At the r²SCAN+rVV10 level, Na<sub>3</sub>LaS<sub>3</sub> in No. 148 shows a m<sub>e</sub>* (DOS) of 4.6 m0, a 300 K effective density of conduction-band states N<sub>C</sub> of 2.5e+20 per cm³, a CB1–CB2 separation of 0.14 eV, an effective mass of holes of 1.9 m0, a m<sub>dh</sub>* of 4.2 m0 and an effective density of states for holes at T = 300 K of 2.2e+20 per cm³.
According to r²SCAN, BaZrN2 in P4/nmm has a m<sub>e</sub>* (DOS) of 1.0 m0, a 300 K effective density of conduction-band states N<sub>C</sub> of 2.6e+19 per cm³, a CB1–CB2 separation of 0.34 eV, an effective mass of holes of 0.60 m0, a m<sub>dh</sub>* of 1.8 m0 and an effective density of states for holes at T = 300 K of 6e+19 per cm³.
According to r²SCAN+U, Rb<sub>2</sub>KNiF<sub>6</sub> in No. 139 has a m<sub>e</sub>* (DOS) of 2.5 m0, a 300 K effective density of conduction-band states N<sub>C</sub> of 1e+20 per cm³, an energy offset of the next same-spin conduction band of 4.96 eV, a separation between the spin-up and spin-down conduction band minima of 1.40 eV, an effective mass of holes of 3.8 m0 and a m<sub>dh</sub>* of 8.0 m0.
According to r²SCAN+rVV10, Y<sub>6</sub>MnBr<sub>10</sub> in No. 2 has a m<sub>e</sub>* (DOS) of 6.7 m0, a 300 K effective density of conduction-band states N<sub>C</sub> of 4.4e+20 per cm³, an energy offset of the next same-spin conduction band of 0.57 eV, an effective mass of holes of 2.2 m0, a m<sub>dh</sub>* of 2.4 m0 and an effective density of states for holes at T = 300 K of 9.4e+19 per cm³.
According to r²SCAN, HgCdZnF<sub>6</sub> in No. 163 has a m<sub>e</sub>* (DOS) of 0.46 m0, a 300 K effective density of conduction-band states N<sub>C</sub> of 7.7e+18 per cm³, a CB1–CB2 separation of 1.44 eV, an effective mass of holes of 8.6 m0, a m<sub>dh</sub>* of 15 m0 and an effective density of states for holes at T = 300 K of 1.5e+21 per cm³.
According to r²SCAN+rVV10, C<sub>14</sub>H<sub>12</sub>BrNO<sub>2</sub> in No. 7 has a m<sub>e</sub>* (DOS) of 26 m0, a 300 K effective density of conduction-band states N<sub>C</sub> of 3.3e+21 per cm³, a CB1–CB2 separation of 0.00 eV, an effective mass of holes of 6.2 m0, a m<sub>dh</sub>* of 8.3 m0 and an effective density of states for holes at T = 300 K of 6e+20 per cm³.
At the r²SCAN level, SrYbF5 in C2/c shows a m<sub>e</sub>* (DOS) of 40 m0, a 300 K effective density of conduction-band states N<sub>C</sub> of 6.4e+21 per cm³, an energy offset of the next same-spin conduction band of 0.00 eV, a m<sub>dh</sub>* of 31 m0, an effective density of states for holes at T = 300 K of 4.4e+21 per cm³ and a ΔE to next VB (same spin) of 0.00 eV.
At the r²SCAN+rVV10 level, C11H16NO5P in P21 shows a m<sub>e</sub>* (DOS) of 6.5 m0, a 300 K effective density of conduction-band states N<sub>C</sub> of 4.2e+20 per cm³, a CB1–CB2 separation of 0.20 eV, an effective mass of holes of 4.3 m0, a m<sub>dh</sub>* of 7.1 m0 and an effective density of states for holes at T = 300 K of 4.7e+20 per cm³.
According to r²SCAN, Y<sub>11</sub>Nb<sub>3</sub>O<sub>24</sub> in No. 1 has a m<sub>e</sub>* (DOS) of 9.4 m0, a 300 K effective density of conduction-band states N<sub>C</sub> of 7.2e+20 per cm³, a CB1–CB2 separation of 0.07 eV, an effective mass of holes of 8.8 m0, a m<sub>dh</sub>* of 11 m0 and an effective density of states for holes at T = 300 K of 9.6e+20 per cm³.
At the r²SCAN+rVV10 level, Cs<sub>3</sub>SrCu<sub>2</sub>Br<sub>9</sub> in No. 164 shows a m<sub>e</sub>* (DOS) of 2.0 m0, a 300 K effective density of conduction-band states N<sub>C</sub> of 7.2e+19 per cm³, an energy offset of the next same-spin conduction band of 0.00 eV, an effective mass of holes of 1.5 m0, a m<sub>dh</sub>* of 2.8 m0 and an effective density of states for holes at T = 300 K of 1.2e+20 per cm³.
At the r²SCAN+U+rVV10 level, CoCl<sub>2</sub>·4H<sub>2</sub>O in No. 14 shows a m<sub>e</sub>* (DOS) of 34 m0, a 300 K effective density of conduction-band states N<sub>C</sub> of 5e+21 per cm³, an energy offset of the next same-spin conduction band of 0.00 eV, an effective mass of holes of 21 m0, a m<sub>dh</sub>* of 12 m0 and an effective density of states for holes at T = 300 K of 1.1e+21 per cm³.
At the r²SCAN level, LiSrAlF6 in P-31c shows a m<sub>e</sub>* (DOS) of 0.59 m0, a 300 K effective density of conduction-band states N<sub>C</sub> of 1.1e+19 per cm³, a CB1–CB2 separation of 1.06 eV, an effective mass of holes of 22 m0, a m<sub>dh</sub>* of 32 m0 and an effective density of states for holes at T = 300 K of 4.6e+21 per cm³.
At the r²SCAN+rVV10 level, KMgSbTe<sub>3</sub> in No. 11 shows a m<sub>e</sub>* (DOS) of 0.41 m0, a 300 K effective density of conduction-band states N<sub>C</sub> of 6.5e+18 per cm³, a CB1–CB2 separation of 0.43 eV, an effective mass of holes of 0.64 m0, a m<sub>dh</sub>* of 1.9 m0 and an effective density of states for holes at T = 300 K of 6.5e+19 per cm³.
At the r²SCAN+U level, CaMoSbO<sub>6</sub> in No. 15 shows a m<sub>e</sub>* (DOS) of 6.7 m0, a 300 K effective density of conduction-band states N<sub>C</sub> of 4.3e+20 per cm³, an energy offset of the next same-spin conduction band of 0.00 eV, an effective mass of holes of 8.7 m0, a m<sub>dh</sub>* of 8.5 m0 and an effective density of states for holes at T = 300 K of 6.2e+20 per cm³.
According to r²SCAN+U, Sr<sub>3</sub>MnSn<sub>2</sub>O<sub>9</sub> in No. 164 has a m<sub>e</sub>* (DOS) of 0.64 m0, a 300 K effective density of conduction-band states N<sub>C</sub> of 1.3e+19 per cm³, an energy offset of the next same-spin conduction band of 0.51 eV, an effective mass of holes of 2.0 m0, a m<sub>dh</sub>* of 4.9 m0 and an effective density of states for holes at T = 300 K of 2.7e+20 per cm³.
At the r²SCAN+U level, BaFe<sub>3</sub>(PO<sub>4</sub>)<sub>3</sub> in No. 74 shows a m<sub>e</sub>* (DOS) of 9.4 m0, a 300 K effective density of conduction-band states N<sub>C</sub> of 7.3e+20 per cm³, an energy offset of the next same-spin conduction band of 0.00 eV, a separation between the spin-up and spin-down conduction band minima of 2.61 eV, a m<sub>dh</sub>* of 17 m0 and an effective density of states for holes at T = 300 K of 1.7e+21 per cm³.